Computed values

BaPt (space group #194) | r²SCAN | ΔEf -0.90 eV per atom
Nb₅OSe (space group #65) | r2SCAN+D3(BJ) | calculated density 7.536 g/cm^3 | mean nearest-neighbour distance 2.450 Å | cell length a 4.525 Å | b lattice parameter 24.25 Å | unit-cell parameter c 4.493 Å | mean bond length at the O site for 6-fold coordination 2.443 Å
TaCo3 (space group I4/mmm), (100) surface, 3.6 Å film | HSE06 | magnetization M 1.06 μB/atom
(100) Ni₃Ru₄ surface (space group #12), 8.5 Å slab | r²SCAN | density of states within about 0.2 eV of the Fermi energy 1.355 states/eV per atom
CI₂Y₂ (space group #166), sheet, thickness 1 layer | HSE06+D3 | energy of cleavage 0.19 J m-2
CoPt₂W (space group #139), point defect Zr(W), sublattice concentration 1/9 | r2SCAN+rVV10 | density of states within about 0.4 eV of the Fermi energy 0.863 states/eV per atom | spin polarisation in the vicinity of the Fermi level -37.44 % | total spin magnetic moment of the cell 13.54 Bohr magnetons | highest spin moment of any atom 1.741 Bohr magnetons
BaZn₅ (space group #63) | rVV10 | density of states within about 0.4 eV of the Fermi energy 0.403 states/eV per atom
BiC₂SnY₄ (space group #187) | r2SCAN+D3(BJ) | density of states within about 0.4 eV of the Fermi energy 0.288 states/eV per atom
Bi₈Cu₃La₄ (space group #115), point defect V(Cu)⁰ (site 2 of 3), calculated in a cell of 30 atoms | N12 | density of states within about 0.4 eV of the Fermi energy 0.506 states/eV per atom
Ca₂In₃MgSr₂ (space group #160) | LDA (remark: doubtful: it includes the strain energy of another functional's geometry) | ΔEf -0.45 eV per atom
(010) PtSeTe surface (space group #11), 5.9 Å slab | GGA-PBEsol | mean nearest-neighbour distance 2.503 Å | slab thickness between the outermost nuclei 3.882 Å | minimum nearest-neighbour distance 2.418 Å
(100) O₂V surface (space group #87), 10.0 Å slab | HSE03 (remark: doubtful: it includes the strain energy of another functional's geometry) | γ_surf 0.32 J m-2
Hf₄InN₃ (space group #194), point defect P(N) (site 2 of 2), sublattice concentration 1/18 | SCAN+rVV10 | density of states within about 0.4 eV of the Fermi energy 0.236 states/eV per atom
Bi₂Sb₂Sc₂Te₉ (space group #8), sheet, thickness 1 layer | vdW-DF-cx (remark: doubtful: it includes the strain energy of another functional's geometry) | ΔEf -0.46 eV per atom
(112̄0) AlAsC₂Nb₄ surface (space group #187), 8.0 Å slab | AM05 | density of states within about 0.2 eV of the Fermi energy 0.694 states/eV per atom
(101̄0) In₃La₃Pt₂ surface (space group #189), 13.5 Å slab | r²SCAN | density of states within about 0.2 eV of the Fermi energy 0.654 states/eV per atom
Be₄FeSi (space group #216) | LDA | elastic modulus C44 158.2 GPa | Poisson's ratio νH in the Hill approximation 0.157
Ba₂GeO₆Zr (space group #225), point defect Cuᵢ⁰, calculated in a cell of 40 atoms | PBE0-1/3 (remark: doubtful) | total spin magnetic moment of the cell 0.000 Bohr magnetons | highest spin moment of any atom 0.000 Bohr magnetons
(001) CuGaOS surface (space group #14), 8.8 Å slab | r2SCAN+SOC (remark: doubtful: it includes the strain energy of another functional's geometry) | γ_surf 0.72 J m-2
Mo₃S₄Se₂TaTe₂ (space group #8) | HISS | calculated band gap 0.00 eV
MgNi₆P₄ (space group #187) | LDA | calculated band gap 0.00 eV
(110) FeIr₂Ti₃ surface (space group #123), 8.2 Å slab | r2SCAN+rVV10 (remark: doubtful) | γ_surf 2.44 J m-2
B₄PbS₁₂SnSr₂ (space group #2) | SevenNet-l3i5+D3(BJ) (machine-learned potential) | V/N 22.4 Å³ per atom
RhPt2B (space group Pmmn) | r²SCAN | density of states within about 0.2 eV of the Fermi energy 0.626 states/eV per atom
AsAuO₃ (space group #12), point defect Au(As)⁰, calculated in a cell of 30 atoms | r²SCAN | average outward relaxation of the first-neighbor shell around the defect 0.164 Å | maximum host-atom displacement 0.195 Å
(112̄0) Cu₃Ni₂Ru₂ surface (space group #160), 6.4 Å slab | GGA-PBEsol | density of states within about 0.2 eV of the Fermi energy 1.143 states/eV per atom | spin polarisation in the vicinity of the Fermi level -10.00 % | highest spin moment of any atom 0.439 Bohr magnetons
CoH₂KO₅P (space group #31), point defect Ge(P), sublattice concentration 1/4 | r2SCAN+rVV10 | energy of substitution 3.89 eV
Ag₃BaCaO₆Sr (space group #8) | SevenNet-l3i5 (machine-learned potential) | ΔEf -1.43 eV per atom
(100) AgLuTe₂ surface (space group #113), 13.7 Å slab | HISS | calculated band gap 1.79 eV
(001) Al₆Au₂Pd surface (space group #71), 19.0 Å slab | HSE06 | E_vac − EF 4.61 eV
AsCo₂Te₂ (space group #194), sheet, number of layers: 4 | r2SCAN+D3(BJ) | density of states within about 0.2 eV of the Fermi energy 0.458 states/eV per atom
GaAl2As3 (space group Cmc21) | r²SCAN | cell length a 12.01 Å | b lattice parameter 6.930 Å | unit-cell parameter c 6.590 Å